Calculated properties

the aqueous cleavage of the Si-H bond of Si(OH)-H on an edge of a ten-atom cage cut from silicon and capped with H, as on a (100) face (a cluster model of silicon) by F⁻ (3 further explicit waters, etchant at 1 mol/L, associative path) was studied in ωB97M-V/SMD//B3LYP-D4 (remark: this method missed its lab check), where its Gibbs free energy of association of the separated reactants into the reactant complex at 25 °C equals 17.6 kJ mol⁻¹, its ΔG of the adduct intermediate with respect to the separate reactants at 25 °C equals 25.2 kJ mol⁻¹, its G(TS2) − G(separated reactants) for Si–H cleavage with 2 H transfers at 25 °C equals 86.4 kJ mol⁻¹ and its relative free energy of the product complex (PC) at 25 °C, with the sum of the isolated reactants set to zero equals -44.7 kJ mol⁻¹. Within transition-state theory on optB88-vdW//r2SCAN+rVV10 (no better than guessing on published processes), the initial uptake of tetrakis(dimethylamido)hafnium after the inhibitor trimethoxy(propyl)silane (100 Pa; a layer with a one-molecule gap in each cell wherever it stays) on bare W(110) versus amorphous Si3N4 with 4.3 NH2 and 4.3 NH per nm² (precursor at 10 Pa) (remark: r2SCAN+rVV10 missed its lab check on sticking probabilities; first steps on ideal surfaces, not a film's selectivity; one patch of a glass that a learned potential made; the slab has a lower form; this approach missed its lab check on selectivity) is found to have a log10 of the ratio of the uptake rate on W(110) to that on Si3N4 at 150 °C of 0.3. Within optB88-vdW//r2SCAN+rVV10, the reaction aniline → C6H6N* + H* (by C-H scission) on clean Cu(100) (supercell area of 1.01 nm²) (remark: not checked against measurements) is found to have an adsorbed-product state energy with respect to the isolated reactants of -0.28 eV. a free-standing wurtzite (P6_3mc) GaN(11-20) slab with 16 cation layers (nothing adsorbed on either face) was studied in r2SCAN+rVV10 (remark: this method missed its lab check), where its cation interlayer relaxation Δd_7,8 vs. bulk (counted from the surface inward, top and bottom averaged) equals -0.1 % and its cation interlayer relaxation Δd_8,9 vs. bulk (counted from the surface inward, top and bottom averaged) equals -0.1 %. One CO molecule in H-containing amorphous SiOCN (11 at.% H, simulated as Si40O40N18C10H14) (at the migration bottleneck of one glass model, inside a ring with 7 Si, 2 N and 5 O members, centred 1.76 Å from the nearest atom before gas insertion, tightest contact 2.35 Å from guest C to host O) was studied in r2SCAN+rVV10 (remark: the glass is a bond-switching model; for the intact gas, which may also react with the glass), where its distance covered in the barrier-crossing hop equals 8.5 Å, its largest net host-atom displacement for the hop across the barrier equals 0.1 Å, its single-hop migration barrier from the shallower site (coarser settings) equals 2.22 eV and its saddle-point energy of that single hop relative to its lower-energy endpoint (lower-precision settings) equals 2.22 eV. The etch step (*N)2SiF2 + CHF3(g) → (*N)SiF3 + *N(CHF2) (CHF3 breaking the Si-N back bond; once the site has reacted with 1 HF) on non-crystalline Si3N4 with areal densities of 4.3 fluorine atoms/nm² and 4.3 NH groups/nm² (fourfold-coordinated Si, initially 1.58/1.58 Å from its F neighbors and 1.72/1.74 Å from its N neighbors, 1.72 Å bond dissociates, 1.16 nm² simulation cell) was studied in rev-vdW-DF2//r2SCAN+rVV10 (remark: not checked against measurements; its edge-sharing tetrahedra may be unusually reactive; one patch of a glass that a learned potential made; one site of one small amorphous model; the surface is metastable, as it has a lower form), where its product energy minus the sum of the isolated reactant energies equals -0.62 eV. F2 on bare alpha-Al2O3(0001) (coverage 0.73 per nm², reacted: split into 2 × F (on Al), 1 F-F bond opened) was studied in r2SCAN+rVV10 (remark: the gap nearly closes, so it's sensitive to the cell and method), where its Bader net charge of the original adsorbate equals -1.75 e, its ΔE_vac on adsorption equals 1.17 eV and its size of the Hirshfeld-partitioned spin moment on the adsorbed species equals 0.02 μ_B. Within r2SCAN molecular dynamics, the recoil ejection of SiCl from the surface of Si(111), with one H on each top Si atom, then modified (H replaced by Cl: 7.8 per nm²) (kick along the outward normal to the group SiCl as a whole, which has 3 Si-Si bonds to the surface and whose Si lies 2.06 Å below the highest atom, 1.15 nm² cell at 0 K) (remark: not checked against measurements) is found to have an estimated outward kinetic energy of the ejected SiCl after a recoil of 8.435 eV of 0.13 eV and an estimated outward kinetic energy of the ejected SiCl after a recoil of 8.899 eV of 0.61 eV. the P21/c monoclinic phase of ZrO2 with K dopants at 6.25% of cation sites and charge-neutralizing O vacancies at 4.69% of sites (unstressed, disorder represented by a single Zr30K2O61 quasirandom cell) was studied in DFT-LDA (remark: not checked against measurements), where its pseudocubic short-axis length equals 5.072 Å, its intermediate pseudocubic lattice parameter equals 5.200 Å and its longest pseudocubic lattice constant equals 5.271 Å. Within r2SCAN+rVV10, antipolar orthorhombic (Pbca) ZrO2 doped with 18.8 cat.% Sb, charge-compensated by oxygen vacancies on 4.69% of the O sites (unstressed, disorder represented by a single Zr26Sb6O61 quasirandom cell) (remark: not checked against measurements; a more distorted form of the stress-free antipolar phase is lower) is found to have a calculated band-gap energy (counting any defect levels) of 2.24 eV. gaseous FSO3H (name: fluorosulfonic acid) was studied in ωB97M-V//ωB97X-D3(BJ) (remark: not checked against measurements), where its adiabatic electron affinity EA_ad (anion fragments into a weakly bound complex) equals 2.10 eV and its vertical photodetachment energy of the anion (loosely associated fragments) equals 4.38 eV. An O atom (bonded to 3 In and 1 Zn; 2.75 Å from the defect) (the lower in shift of 2 such) at an O vacancy holding one H (charge -1; as H on metal; the missing O was bonded to 2 In, 1 Ga and 1 Zn; nearest metals In at 1.8 Å, In at 1.9 Å, In at 2.7 Å, In at 3.3 Å and Ga at 3.6 Å) in amorphous 5:1:3 indium-gallium-zinc oxide was studied in r²SCAN (remark: not checked against measurements; a learned potential made the glass; it may ionize in a larger cell; metals trap two of the electrons, and in HSE06 such forms are almost never as stable as charge +1; without the cell's charged background, about 0.2 eV higher per unit of positive charge; with the core hole its sign may differ), where its initial-state contribution to the O 1s binding energy shift from the average over O atoms in the defect-free film equals 0.18 eV and its O 1s binding energy shift without final-state effects, relative to the same atom in the absence of the defect equals 0.19 eV.